Li2MgMnF6 (R3) by r2SCAN+U → volume 10.5 Å³/atom
K(NH3)2NH2 (C2221) by r2SCAN+rVV10 → volume 8.9 Å³/atom
Sc3PdCu8 (P3m1, #156) by DFT-r2SCAN → volume 14.1 Å³/atom
NaCaInBr6 (P-31c) by r2SCAN+rVV10 → volume 30.7 Å³/atom
Y4MgRu3 (P4/mmm, #123) by DFT-r2SCAN → volume 21.0 Å³/atom
Fr5CuO2Te (P4/mmm) by r2SCAN+rVV10 → volume 38.9 Å³/atom
HoYAc2O6 (P21/c, #14) by DFT-r2SCAN → volume 15.9 Å³/atom
CeSe2I2 (C2/m, #12) by r2SCAN+rVV10 → volume 36.3 Å³/atom
Ca2(O2)F2 (C2/m, #12) by DFT-r2SCAN → volume 12.9 Å³/atom
Mg3Ni4In2 (P-3m1) by DFT-r2SCAN → volume 14.9 Å³/atom
SrZrAs2 (R-3m, #166) by r2SCAN+rVV10 → volume 24.7 Å³/atom
TlAgHg2S4 (I-42m) by r2SCAN+rVV10 → volume 25.4 Å³/atom